Computed values

With DFT-PBEsol, we obtain for Ag2ZnC4N4S4 (space group C2/c) a computed smallest direct gap of 3.056 eV.
With HSE06@PBE, we obtain for ordered GeS0.25Se0.75 (space group Pm) (-3% (001) biaxial strain) a computed smallest direct gap of 0.994 eV.
With revPBE, we obtain for ordered Si0.5Ge0.5 (space group P-3m1) a computed smallest direct gap of 0.213 eV.
With DFT-r2SCAN, we obtain for Si2GeN4 (space group P21/m) a computed smallest direct gap of 4.407 eV.
Calculations on SnZnO2 (space group P3m1) with HSE03 yield a computed smallest direct gap of 0.797 eV.
Calculations on HfPtS4 (space group P2/m) with GW (G₀W₀@PBEsol) yield a computed smallest direct gap of 1.739 eV.
Calculations on Sn3Ge2SiN8 (space group Pm) with RPBE yield a computed smallest direct gap of 0.968 eV.
Calculations on Sc2AlB3N6 (space group P-6) with PBE+D3(BJ) yield a computed smallest direct gap of 1.750 eV.
Calculations on La2O3 (space group P6/mmm) (started as P-62m) with GW (G₀W₀@PBE) yield a computed smallest direct gap of 3.144 eV. In the lab, La2O3 (C-form, Ia-3) shows an optical gap of 5.6 eV (film, onset of strong absorption, UV absorption edge).
Calculations on Ga2AlPAs2 (space group I-4m2) with HSE06@PBE yield a computed smallest direct gap of 2.143 eV.
Calculations on Ag2PbAsI (space group P3m1) with AM05 yield a computed smallest direct gap of 0.597 eV.
Calculations on ordered Cd0.5Zn0.5O (space group P3m1) (-1% (0001) biaxial strain) with PBEsol0 yield a computed smallest direct gap of 2.049 eV.